Calculated properties

* rhombohedral BaTiO₃ (R3m), at 5 GPa: SCAN0 computed band gap 4.57 eV [experimental value: BaTiO3 (perovskite, P4mm) at ambient pressure: band gap 3.3 eV (approximate)]
* TiTa₂SiC₄ (P3m1): HSE06 computed band gap 0.00 eV
* Ga₂Al₃P₃As₂ (Imm2), on the lattice of Ga2Al3P3Sb2: rSCAN computed band gap 1.69 eV
* AgInS₂ (P3m1): HSE06 computed band gap 1.71 eV [experimental value: AgInS2 (chalcopyrite, I-42d): band gap 1.9 eV (direct, at unspecified low temperature, electroreflectance)]